Simulation summary

zircon-type ZrSiO4, point defect Ag(Si) | r2SCAN with HSE06 band edges (remark: such peaks were too low in GaN) | luminescence band maximum for radiative capture of an electron by the defect with charge -1 2.63 eV
tetragonal ordered Mg0.5Zn0.5Se (P-4m2, #115), point defect W(i), an ordered alloy | r2SCAN+rVV10 with HSE06 band edges (remark: a lower state may be missing; such peaks were too low in GaN) | PL peak position for radiative hole capture by the +1 charge state 1.35 eV